r²SCAN with semicore states predicts that an O atom (bonded to 3 In and 1 Zn at 2.06 to 2.23 Å) in underdense amorphous InGaZnO4 of density 5.53 g/cm³ (undefected host, quenched structure no. 4) (remark: such values missed their lab check; a learned potential made the glass) has a quadrupole coupling C_Q of ¹⁷O of 4.01 MHz.